DFT results

1. Mn2IrRh2PtAl2 [P-4m2]: PBEsol+DMFT largest lasting moment of a d shell in the paramagnet 3.907 μB, largest instantaneous moment of a d shell 4.018 μB
2. TiVN2 [R-3m], -1.2% uniaxial strain along [11-20]: PBEsol+DMFT largest lasting moment of a d shell in the paramagnet 0.713 μB, largest instantaneous moment of a d shell 1.917 μB, mass enhancement of the quasiparticles 1.782
3. Ni2AgCu5 [C2/m], +2% uniaxial strain along [001]: PBEsol+DMFT largest lasting moment of a d shell in the paramagnet 0.222 μB, largest instantaneous moment of a d shell 1.005 μB, mass enhancement of the quasiparticles 1.711
4. VFe3 [I4/mmm]: PBEsol+DMFT largest lasting moment of a d shell in the paramagnet 1.558 μB, largest instantaneous moment of a d shell 2.268 μB, mass enhancement of the quasiparticles 3.169